Simulation summary

HSE06 hybrid DFT run on BaRu3O12 [R3c] finished: calculated E_gap = 0.00 eV
r²SCAN+rVV10 run on C14H10CdN12S2 [C2/c] finished: calculated E_gap = 2.82 eV
HSE06 hybrid DFT run on CoSBr [Pmmn] finished: calculated E_gap = 1.13 eV
HSE06 hybrid DFT run on LiAc2TaS6 [R-3] finished: calculated E_gap = 1.72 eV